Computed values

compound; case; theory; remark; core-level Ga 2p binding-energy shift (relative to its element's mean in the defect-free film) [eV]
a-InGaZnO4 (low density, 5.24 g/cc); "Ga atom (with a share of the trapped electrons; neighbours O at 1.88, 1.91 and 1.93 Å; nearest metal Ga at 2.67 Å; 1.6 Å from the defect) at an O vacancy (charge 0; the missing O was bonded to 2 Ga and 1 Zn; nearest metals Ga at 1.6 Å, Ga at 1.7 Å, Zn at 2.6 Å, Ga at 3.3 Å and Zn at 3.5 Å)"; r²SCAN ΔSCF; "not checked against measurements; a learned potential made the glass"; -0.02